Compound & Space group & Case & Method & Result \\
\hline
CuIr & P4/mmm, no. 123 & - & r²SCAN & D(E) averaged from about 0.2 eV below to about 0.2 eV above EF 1.488 states/eV per atom; arithmetic mean of the Voigt and Reuss shear moduli 75.95 GPa; Hill-averaged Young's modulus 206.9 GPa; elastic constant C12 211.6 GPa; elastic constant C13 217.7 GPa; elastic constant C33 255.7 GPa \\
Zr2VCN2 & P3m1, no. 156 & same cell size and shape as Ti2VCN2 & GGA-PBE & D(E) averaged from about 0.2 eV below to about 0.2 eV above EF 0.314 states/eV per atom \\
Ag2Sn & R-3m, no. 166 & - & r²SCAN & D(E) averaged from about 0.2 eV below to about 0.2 eV above EF 0.284 states/eV per atom; isotropically averaged Drude plasma energy 7.978 eV; in-plane Drude plasma frequency 8.440 eV; Drude plasma frequency for light polarized along c 6.961 eV; (ρλ)_avg over directions 10.22 10⁻¹⁶ Ω m²; basal-plane ρλ 9.174 10⁻¹⁶ Ω m² \\
LaRhSi3 & I4mm, no. 107 & - & LDA & D(E) averaged from about 0.2 eV below to about 0.2 eV above EF 0.353 states/eV per atom \\
LaB6 & Pm-3m, no. 221 & - & PW91 & D(E) averaged from about 0.2 eV below to about 0.2 eV above EF 0.132 states/eV per atom \\
CaRh2P2 & I4/mmm, no. 139 & - & GGA-PBEsol & D(E) averaged from about 0.2 eV below to about 0.2 eV above EF 0.568 states/eV per atom; arithmetic mean of the Voigt and Reuss shear moduli 80.00 GPa; Hill-averaged Young's modulus 204.0 GPa; elastic constant C11 240.8 GPa; elastic constant C12 93.88 GPa; elastic constant C13 108.4 GPa \\
β′-CuZn & - & +2% (111) biaxial strain, out-of-plane dimension fixed & r²SCAN & D(E) averaged from about 0.2 eV below to about 0.2 eV above EF 0.238 states/eV per atom; ⟨vF⟩ 13.36 10⁵ m/s; isotropically averaged Drude plasma energy 9.828 eV; in-plane Drude plasma frequency 9.815 eV; Drude plasma frequency for light polarized along c 9.854 eV; (ρλ)_avg over directions 7.176 10⁻¹⁶ Ω m² \\
CuNiAl3 & P3m1 & on the lattice of PtNiAl3 & LDA (VWN) & D(E) averaged from about 0.2 eV below to about 0.2 eV above EF 0.204 states/eV per atom \\